Simulation summary

r2SCAN+rVV10 run on La4N2S3 (C2/m, no. 12) finished: mean on site force constant (La) = 163 N/m, mean on site force constant (N) = 147 N/m, mean on site force constant (S) = 82 N/m
r2SCAN+U run on CsBa2Cr2F11 (I4/mmm, no. 139) (remark: without LO-TO splitting) finished: highest zone-center phonon frequency = 606 cm⁻¹
r2SCAN+rVV10 run on GaAl2Te3 (C2/m, no. 12) finished: vibrational free energy (50 K) = 30 meV/atom, vibrational free energy (100 K) = 25 meV/atom, vibrational free energy (200 K) = 2 meV/atom, vibrational free energy (298 K) = -32 meV/atom, vibrational free energy (600 K) = -177 meV/atom, vibrational free energy (1000 K) = -428 meV/atom
r²SCAN run on Sr2Ta2O7 (Cmcm) (remark: has imaginary modes) finished: most imaginary phonon frequency = -71 cm-1, highest phonon frequency = 917 cm-1, highest longitudinal phonon frequency at gamma = 880 cm-1
r²SCAN run on Ca5Ge2N6 (C2/c, no. 15) (remark: without LO-TO splitting) finished: highest zone-center phonon frequency = 765 cm⁻¹
r2SCAN with spin–orbit coupling run on Cu2CdSnTe2S2 (Fmm2, no. 42), electron carriers (remark: The undoped crystal's own electrons and holes change the coefficient by 10 μV/K or more up to 10¹⁸ per cm³ at 300 K, up to 10¹⁹ at 600 K and up to 10²⁰ at 900 K, and the second set's often at heavier doping and lower temperature too. Those values hang on the gap, and on giving electrons and holes the same relaxation time. r2SCAN usually makes a gap too narrow. HSE06 gives these bands a gap of 0.53 eV) finished: highest power factor over relaxation time (300 K) = 2.9 ×10¹⁰ W/(m K² s), highest power factor over relaxation time (600 K) = 8.3 ×10¹⁰ W/(m K² s), highest power factor over relaxation time (900 K) = 15 ×10¹⁰ W/(m K² s)
HSE06 with spin–orbit coupling run on cubic double perovskite Sr2MgTeO6, hole transport finished: highest power factor over relaxation time (300 K) = 31 ×10¹⁰ W/(m K² s), highest power factor over relaxation time (600 K) = 61 ×10¹⁰ W/(m K² s), highest power factor over relaxation time (900 K) = 76 ×10¹⁰ W/(m K² s)
r²SCAN run on monoclinic libethenite (Cu2(PO4)(OH)) finished: rms displacement along one axis at 0 K (Cu) = 0.046 Å, rms displacement along one axis at 0 K (H) = 0.132 Å, rms displacement along one axis at 0 K (P) = 0.040 Å, rms displacement along one axis at 0 K (O) = 0.060 Å